Calculations on TlLi₂PS₄ (I4̄2m) with r2SCAN yield a mean atomic volume of 21.8 Å³/atom.

Calculations on TaBa₃As₄ (Pnma) with r2SCAN+rVV10 yield a mean atomic volume of 31.2 Å³/atom.